Calculated properties

Q: What does PBEsol ΔSCF on r2SCAN+rVV10 geometries give for a surface N atom (bonded to 3 Al, and to C of the adsorbate; 0.1 Å above the adsorbate-free surface's top heavy atom) beside intact adsorbed CF2 on clean (10-10) surface of AlN (coverage 1.08 × 10¹⁴ cm⁻²) (remark: its lab check passed, but had no case like this; at best metastable, as a reacted form is lower)?
A: The N 1s core ionization energy (relative to the vacuum level of the surface with no adsorbate, calibrated using one experimental peak) is 402.80 eV and the binding energy offset of the nitrogen 1s photoemission peak from the substrate's own peak is 1.45 eV.

Q: What does RPBE ΔSCF on r2SCAN+rVV10 geometries give for a surface N atom (bonded to 5 Ti, and to Al of the adsorbate; level with the adsorbate-free surface's top heavy atom) beside the adsorbed product of the step AlMe3 → AlMe2* + Me* on clean (100) surface of TiN (coverage 0.86 × 10¹⁴ cm⁻²) (remark: its lab check passed, but had no case like this; the program warned about the relaxation's electronic state; the product may have lower forms)?
A: The binding energy of the N 1s photoemission line (zero at the Fermi level, calibrated using one measured line) is 397.16 eV and the binding energy offset of the nitrogen 1s photoemission peak from the substrate's own peak is -0.06 eV.

Q: What does HSE06 ΔSCF on r2SCAN+rVV10 geometries give for an N atom (in C8H20N2Ti; bonded to 2 C and Ti; one of 2 alike) of the adsorbed product of the step O-H* + O-Ti(NEt2)3* → (O)2Ti(NEt2)2* + HNEt2 (earlier: Ti(NEt2)4 binds at O-H and loses NEt2 as HNEt2) on hydroxylated anatase TiO2(001), with 4.7 terminal OH per nm² (coverage 0.78 per nm²) (remark: its lab check passed, but had no case like this; the real surface's full reconstruction is left out; the product may have lower forms)?
A: The N 1s core ionization energy (relative to the vacuum level of the surface with no adsorbate, calibrated using one experimental peak) is 403.05 eV.

Task: estimate the r2SCAN ΔSCF on r2SCAN+rVV10 geometries result for an N atom (in C8H24N4Ta; bonded to 2 C and Ta; one of 3 alike) of the adsorbed product of the step O-H* + Ta(NMe2)5 → O-Ta(NMe2)4* + HNMe2 on hydroxylated monoclinic (-111) HfO2 with surface densities of 2.3 × 10¹⁴ cm⁻² terminal OH, 2.3 × 10¹⁴ cm⁻² bridging OH and 2.3 × 10¹⁴ cm⁻² H2O (coverage 0.76 × 10¹⁴ cm⁻²) (remark: its lab check passed, but had no case like this; the product may have lower forms).
Answer: N 1s core ionization energy (relative to the vacuum level of the surface with no adsorbate, calibrated using one experimental peak) 402.63 eV

Q: What does r2SCAN ΔSCF on r2SCAN+rVV10 geometries give for an N atom (bonded to 2 C and Si) of intact adsorbed SiH2(NEt2)2 on Ru(0001), with a quarter layer of O in hcp hollows (2×2) (coverage 0.57 per nm²) (remark: its lab check passed, but had no case like this; partly dissociated, with a bond stretched by over 18%; at best metastable, as a reacted form is lower; a bond of the surface opens)?
A: The binding energy of the N 1s photoemission line (zero at the Fermi level, calibrated using one measured line) is 398.10 eV.

Task: estimate the PBEsol ΔSCF on r2SCAN+rVV10 geometries result for an N atom (in C11H24N3Zr; bonded to H, 2 C and Zr) of reacted ZrCp(NMe2)3 (turned into C11H24N3Zr (with H from the slab, on O)) on OH/H-terminated Si0.5Ge0.5(100) (OH on Si and H on Ge of each dimer, alternating sides along the row) (coverage 0.82 × 10¹⁴ cm⁻²) (remark: its lab check passed, but had no case like this; one random arrangement of the alloy; other products may be lower).
Answer: N 1s core ionization energy (relative to the vacuum level of the surface with no adsorbate, calibrated using one experimental peak) 404.47 eV

Task: estimate the RPBE ΔSCF on r2SCAN+rVV10 geometries result for an N atom (in C4H10N; bonded to 2 C, and to 2 Mo of the surface) of reacted Hf(NEt2)4 (split into C12H30HfN3 (on O) and C4H10N (on Mo)) on (110) surface of molybdenum with a 2×1 superstructure of oxygen in threefold hollows at half-monolayer coverage (coverage 0.55 × 10¹⁴ cm⁻²) (remark: its lab check passed, but had no case like this; other products may be lower).
Answer: binding energy of the N 1s photoemission line (zero at the Fermi level, calibrated using one measured line) 398.08 eV

Task: estimate the PBEsol ΔSCF on r2SCAN+rVV10 geometries result for an N atom (in C8H21N2Sn; bonded to 2 C and Sn, and to Zn of the surface; one of 2 alike) of the adsorbed product of the step O-H* + Sn(tBu)(NMe2)3 → O-Sn(tBu)(NMe2)2* + HNMe2 on hydroxylated wurtzite ZnO(0001), with 5.6 bridging OH per nm² (coverage 0.92 per nm²) (remark: its lab check passed, but had no case like this; the slab has an unscreened polarization field; the slab's own field lowers the top's lines by roughly 0.2 eV against the substrate's; the product may have lower forms).
Answer: N 1s core ionization energy (relative to the vacuum level of the surface with no adsorbate, calibrated using one experimental peak) 401.67 eV

Q: What does r2SCAN ΔSCF on r2SCAN+rVV10 geometries give for a surface N atom (bonded to 2 Si, and to Hf of the adsorbate; 0.2 Å below the adsorbate-free surface's top heavy atom; one of 3 alike) beside intact adsorbed HfCp(NMe2)3 on adsorbate-free β-Si3N4(0001) (coverage 0.67 × 10¹⁴ cm⁻²) (remark: its lab check passed, but had no case like this; the surface is metastable, as it has a lower form; partly dissociated, with a bond stretched by over 18%; at best metastable, as a reacted form is lower)?
A: The N 1s core ionization energy (relative to the vacuum level of the surface with no adsorbate, calibrated using one experimental peak) is 401.95 eV, the binding energy offset of the nitrogen 1s photoemission peak from the substrate's own peak is -0.69 eV, the initial-state contribution to the N 1s core-level shift relative to the substrate peak is -0.31 eV and the N 1s final-state shift vs. the substrate line is -0.38 eV.